With rVV10, we obtain for an isolated sheet of TaSnPtS6 in Cm (layer number N = 1) a cleaving energy of 0.4 J/m2. With HISS, we obtain for BaMnP2Se8 in P-3 a maximum local spin moment of 3.996 μB. Calculations on a neutral hafnium-on-rhodium antisite defect in Hf4RhAu in P4/mmm (pure-element reservoirs, 24-atom supercell) with mBEEF (remark: doubtful: it includes the strain energy of another functional's geometry) yield a ΔEf of 3.5 eV. With rev-vdW-DF2, we obtain for a (110) slab of Sc2PdCuAl4 in Amm2 (film thickness 8.8 Å) a WF of 4.4 eV. With LDA, we obtain for NiAg2Cu5 in R3m an electronic DOS in a window of about ±0.4 eV centered on the Fermi energy of 0.499 states/eV per atom and a maximum local spin moment of 0.000 μB. Calculations on In5NP2As2 in Cm with PBEsol yield a K0 of 69 GPa. Calculations on neutral interstitial boron in CaMg8Rh4 in C2/m (26-site supercell) with PBEsol yield an electronic DOS in a window of about ±0.4 eV centered on the Fermi energy of 0.460 states/eV per atom. With r2SCAN+SOC, we obtain for Ti4Ru5Al in P4/mmm an electronic DOS in a window of about ±0.4 eV centered on the Fermi energy of 0.277 states/eV per atom. With SevenNet-l3i5 (machine-learned potential), we obtain for a neutral zinc-on-strontium antisite defect in SrY3Zn4 in P4/mmm (pure-element reservoirs, 32-atom supercell) a ΔEf of 0.4 eV. Calculations on Fe3Co3Ga2 in Pmmm with PBEsol+DMFT yield a long-time d-shell moment in the paramagnet (maximum over sites) of 2.461 μB and an instantaneous d-shell moment (maximum over sites) of 2.698 μB. With TPSSh, we obtain for a phosphorus-on-bismuth substitution (site 2 of 2) in BaBiO3 in R3 (1 in every 8 substituted) a computed largest spacing between adjacent energy levels near the Fermi level of 2.659 eV and a computed HOMO-LUMO energy gap ΔEHL of 2.659 eV. With MACE-MPA-0 (machine-learned potential), we obtain for a neutral scandium vacancy defect in Sc2Ga2GeO8 in C2/m (pure-element reservoirs, 26-atom supercell) a ΔEf of 12.1 eV. Calculations on Ba2HfSe4 in I4/mmm with PBEsol (remark: doubtful) yield a CBM effective mass of 0.19 mₑ. With optPBE-vdW, we obtain for GaB4AsP3Sb in P1 a computed VBM–CBM gap of 1.1 eV. Calculations on a neutral germanium vacancy defect in TiGeO4 in I41md (pure-element reservoirs, 48-atom supercell) with BLYP (remark: doubtful: it includes the strain energy of another functional's geometry) yield a ΔEf of 9.5 eV. With TM, we obtain for O substituting for S (site 1 of 2) in AsS in P212121 (1 in 16) (remark: doubtful: it includes the strain energy of another functional's geometry) a ΔE_sub of -1.3 eV.